First-principles data

PET-MAD-S 1.6 (machine-learned potential) run on AgNaRaSiS₄ (space group C2, no. 5) (remark: doubtful) finished: RaAg₂SiS₄–RaNa₂SiS₄ mixing energy (I222 endmembers as reference) = -10.23 meV atom⁻¹
hybrid DFT (HSE06) run on Ag₃NaRa₂Si₂S₈ (space group P2, no. 3) (remark: doubtful: it includes the strain energy of another functional's geometry) finished: RaAg₂SiS₄–RaNa₂SiS₄ mixing energy (I222 endmembers as reference) = -0.459 meV atom⁻¹